DFT results

We ran v2-sregTM on the Vac<sub>As</sub><sup>0</sup> defect in Ba<sub>2</sub>MnZn<sub>2</sub>As<sub>2</sub>O<sub>2</sub> [#139] (36-atom supercell) and found that its density of states within about 0.4 eV of the Fermi level is 0.158 states/eV per atom, its net spin moment of the cell is 17.64 μB and its largest spin moment on one atom is 4.266 μB. We ran GGA-PBEsol on the Vac<sub>Mg</sub><sup>0</sup> defect (next to 10 Mg and 2 Ni) in Mg<sub>5</sub>Ni [#189] (36-atom supercell) and found that its density of states within about 0.4 eV of the Fermi level is 0.464 states/eV per atom. When Ba<sub>3</sub>Mg<sub>6</sub>Pt<sub>3</sub>AgAu<sub>2</sub> [#42] is calculated with HSE, the density of states within about 0.4 eV of the Fermi level is 0.368 states/eV per atom and the energy of mixing from BaMg2PtAu and BaMg2PtAg in the I4mm structure is 0.111 meV/atom. When the P<sub>C</sub> defect (next to 3 Hf and 3 Ti) in HfWTi<sub>2</sub>C<sub>4</sub> [#166] (1 in every 16 substituted) is calculated with r2SCAN-L (remark: doubtful: the cells may differ in a second way, such as a distortion that only some of them made, so their differences needn't come from the stated change), the density of states within about 0.4 eV of the Fermi level is 0.230 states/eV per atom. We ran TASK on Sr<sub>3</sub>Si<sub>5</sub> [#157] and found that its density of states within about 0.4 eV of the Fermi level is 0.223 states/eV per atom. We ran BEEF-vdW on the Zn<sub>Ge</sub> defect in ScAlGe [#139] (1 in every 10 substituted) and found that its density of states within about 0.4 eV of the Fermi level is 0.401 states/eV per atom. We ran BEEF-vdW on the Pt<sub>Pd</sub> defect (next to 6 Ag, 4 Pd and 2 Sn) in Pd<sub>3</sub>Ag<sub>2</sub>Sn [#12] (1 in every 18 substituted) and found that its density of states within about 0.4 eV of the Fermi level is 0.295 states/eV per atom. When Si substituting for As in TaNbCAs [P-3m1] (1 in 8) is calculated with r²SCAN, the density of states within about 0.4 eV of the Fermi level is 0.307 states/eV per atom. We ran r²SCAN on Fe<sub>5</sub>Si [#10] and found that its density of states within about 0.4 eV of the Fermi level is 0.649 states/eV per atom, its spin polarisation near the Fermi level is -29.51 % and its largest spin moment on one atom is 2.597 μB. When the Cr<sub>Mn</sub> defect in Hf<sub>3</sub>Mn<sub>2</sub>Ir [#123] (1 in every 8 substituted) is calculated with r²SCAN, the density of states within about 0.4 eV of the Fermi level is 0.602 states/eV per atom, the spin polarisation near the Fermi level is -36.23 %, the net spin moment of the cell is 3.66 μB and the largest spin moment on one atom is 2.874 μB. When the Nb<sub>Zr</sub> defect in ZrPdAs [#157] (1 in every 9 substituted) is calculated with HSE, the density of states within about 0.4 eV of the Fermi level is 0.453 states/eV per atom. We ran r²SCAN on Ca5Pt2 [P-1] and found that its density of states within about 0.4 eV of the Fermi level is 0.521 states/eV per atom. When Ti8TaW27 [P3m1] is calculated with OFR2, the density of states within about 0.4 eV of the Fermi level is 0.751 states/eV per atom. When Co<sub>2</sub>HfGe<sub>2</sub> [#69] is calculated with HISS+SOC, the density of states within about 0.4 eV of the Fermi level is 0.293 states/eV per atom. When the Vac<sub>Pt</sub><sup>0</sup> defect in WRu<sub>2</sub>Pt [#123] (32-atom supercell) is calculated with r²SCAN, the density of states within about 0.4 eV of the Fermi level is 0.605 states/eV per atom. We ran r²SCAN on Lu substituting for Y (next to 2 Ir and 4 Te) in Y4IrTe3 [Cmmm] (1 in 16) and found that its density of states within about 0.4 eV of the Fermi level is 0.613 states/eV per atom.